Simulation summary

Compound  Theory  Remark  Log10 of the rate constant in cm³ molecule⁻¹ s⁻¹ (100 °C, high-pressure limit)  Log10 of the rate constant in cm³ molecule⁻¹ s⁻¹ (200 °C, high-pressure limit)  Log10 of the rate constant in cm³ molecule⁻¹ s⁻¹ (300 °C, high-pressure limit)  Log10 of the rate constant in cm³ molecule⁻¹ s⁻¹ (400 °C, high-pressure limit)
the gas-phase protolysis ZrCl4 + HI → ZrCl3I + HCl  transition-state theory with Eckart tunneling on ωB97M-V//ωB97X-D3(BJ)  this method missed its lab check on rates  -18.8  -17.5  -16.6  -16.0